Calculated properties

- Cu(acac)2 adsorbed on Al/Cu-terminated η2-CuAl(001) (axes b < c < a), acac: acetylacetonate: rev-vdW-DF2 shortest bond from adsorbate Cu to surface Al 2.44 Å, shortest bond from adsorbate Cu to surface Cu 2.45 Å, shortest bond from adsorbate O to surface Al 1.80 Å, longest C-C bond length within the adsorbate 1.51 Å, longest C-O bond length within the adsorbate 1.32 Å, longest Cu-O bond length within the adsorbate 2.18 Å